{"formula": "Zn2Co3O8", "sg": "P63mc", "xc": "r²SCAN+U", "remark": "with a gain too small to trust", "period of the spin spiral [Å]": 8, "angle from collinear of the spiral's nearest spins that turn [°]": 60, "twist of the spin spiral [° per nm]": 425}